{"compound": "TiNbRu4Al2 (10-10)", "space_group": "#166", "system": "6.3 Å slab", "method": "PET-OMat-S (machine-learned potential)", "surface energy [J m⁻²]": 2.67}
{"compound": "SiNb2N3", "space_group": "P-3m1", "system": "(10-10) surface, 5.0 Å film", "method": "DFT-PBE", "surface energy [J m⁻²]": 1.66}
{"compound": "Sr2ZrTiO6 (100)", "space_group": "#87", "system": "5.7 Å slab", "method": "rigid-ion Morse (force field)", "surface energy [J m⁻²]": 1.52}
{"compound": "Ag2Ni3Sn2 (001)", "space_group": "#12", "system": "10.0 Å slab", "method": "MACE-MPA-0 (machine-learned potential)", "surface energy [J m⁻²]": 1.04}
{"compound": "NaMoO2 (11-20)", "space_group": "#166", "system": "7.1 Å slab", "method": "PET-OMAD-S (machine-learned potential)", "surface energy [J m⁻²]": 1.11}
{"compound": "In2BrI", "space_group": "Amm2", "system": "(110) surface, 9.8 Å film", "method": "PET-OMat-S (machine-learned potential)", "surface energy [J m⁻²]": 0.06}
{"compound": "WMoSi4 (110)", "space_group": "#67", "system": "3.9 Å slab", "method": "DFT-PBEsol", "surface energy [J m⁻²]": 2.79}
{"compound": "ε-Ag3Sn", "space_group": "Pmmn", "system": "(100) surface, 4.8 Å film", "method": "DFT-PBEsol", "surface energy [J m⁻²]": 0.79}
{"compound": "NbAl5 (10-10)", "space_group": "#182", "system": "8.7 Å slab", "method": "MACE-MPA-0 (machine-learned potential)", "surface energy [J m⁻²]": 1.92}
{"compound": "TiW (010)", "space_group": "#65", "system": "13.7 Å slab", "method": "DFT-PBE", "surface energy [J m⁻²]": 2.44}
{"compound": "L12 AgPt3 (111)", "space_group": "#221", "system": "9.1 Å slab", "method": "DFT-PBEsol", "surface energy [J m⁻²]": 1.54}
{"compound": "reidite (ZrSiO4)", "space_group": "I41/a", "system": "(001) surface, 13.3 Å film", "method": "PBE+rVV10L", "remark": "doubtful: it includes the strain energy of another functional's geometry", "surface energy [J m⁻²]": 1.15}
{"compound": "Li2AuGa (110)", "space_group": "#216", "system": "6.5 Å slab", "method": "AM05", "remark": "doubtful: it includes the strain energy of another functional's geometry", "surface energy [J m⁻²]": 1.04}
{"compound": "wurtzite gallium mononitride (10-10)", "space_group": "#186", "system": "11.2 Å slab", "method": "DFT-PBE", "surface energy [J m⁻²]": 1.56}
{"compound": "NaNO2 (sodium nitrite)", "space_group": "#44", "system": "(100) slab, 5.3 Å slab", "method": "PET-OMat-S+D3(BJ) (machine-learned potential)", "surface energy [J m⁻²]": 0.35}
{"compound": "Al3PN2 (110)", "space_group": "#36", "system": "5.0 Å slab", "method": "PBE+D3(BJ)", "remark": "doubtful: it includes the strain energy of another functional's geometry", "surface energy [J m⁻²]": 1.58}
{"compound": "M'-type yttrium orthotantalate (010)", "system": "16.6 Å slab", "method": "MACE-MPA-0+D3(BJ) (machine-learned potential)", "surface energy [J m⁻²]": 0.93}
{"compound": "ZrTi2N3 (110)", "space_group": "#139", "system": "8.8 Å slab", "method": "DFT (LDA)", "remark": "doubtful: it includes the strain energy of another functional's geometry", "surface energy [J m⁻²]": 1.71}
{"compound": "AgTe2Se (100)", "space_group": "#139", "system": "5.8 Å slab", "method": "SevenNet-0 (machine-learned potential)", "surface energy [J m⁻²]": 0.15}
{"compound": "Ru2Rh (001)", "space_group": "#63", "system": "6.4 Å slab", "method": "DFT (r2SCAN)", "remark": "doubtful: it includes the strain energy of another functional's geometry", "surface energy [J m⁻²]": 2.65}
{"compound": "AgGaO2 (silver gallate)", "space_group": "#156", "system": "(11-20) slab, 6.4 Å slab", "method": "WC", "remark": "doubtful: the cells may differ in a second way, such as a distortion that only some of them made, so their differences needn't come from the stated change", "surface energy [J m⁻²]": 0.28}
{"compound": "chalcopyrite InGaP2", "space_group": "I-42d", "system": "(110) surface, 8.0 Å film", "method": "PET-OMat-S (machine-learned potential)", "surface energy [J m⁻²]": 0.64}
{"compound": "CdZnS2 (11-20)", "space_group": "#160", "system": "9.9 Å slab", "method": "PET-MAD-S 1.6+D3(BJ) (machine-learned potential)", "surface energy [J m⁻²]": 0.57}
{"compound": "hexagonal molybdenum monophosphide (11-20)", "system": "6.5 Å slab", "method": "PET-OMat-S (machine-learned potential)", "surface energy [J m⁻²]": 2.27}
{"compound": "Ti2NbCN2 (001)", "space_group": "#71", "system": "4.6 Å slab", "method": "SevenNet-l3i5 (machine-learned potential)", "surface energy [J m⁻²]": 2.16}
{"compound": "RuNiSi4 (101)", "space_group": "#123", "system": "12.8 Å slab", "method": "PET-OMat-S (machine-learned potential)", "surface energy [J m⁻²]": 1.03}
{"compound": "HfWN2 (11-20)", "space_group": "#187", "system": "7.3 Å slab", "method": "PET-OMat-S (machine-learned potential)", "surface energy [J m⁻²]": 1.99}
{"compound": "La4N2S3 (100)", "space_group": "#58", "system": "6.8 Å slab", "method": "r2SCAN+D3(BJ)", "surface energy [J m⁻²]": 0.96}
{"compound": "GeSi2N4", "space_group": "P21/m", "system": "(010) surface, 4.4 Å film", "method": "PBE+D3(BJ)", "remark": "doubtful: it includes the strain energy of another functional's geometry", "surface energy [J m⁻²]": 2.83}
{"compound": "Ga2AlSbAs2", "space_group": "I-4m2", "system": "(100) surface, 8.2 Å film", "method": "r2SCAN+D3(BJ)", "remark": "doubtful: it includes the strain energy of another functional's geometry", "surface energy [J m⁻²]": 0.81}
{"compound": "Si2CGe (110)", "space_group": "#26", "system": "12.0 Å slab", "method": "PET-MAD-S 1.6 (machine-learned potential)", "surface energy [J m⁻²]": 0.91}
{"compound": "Sr2PdO3 (001)", "space_group": "#71", "system": "12.7 Å slab", "method": "rev-vdW-DF2", "surface energy [J m⁻²]": 0.82}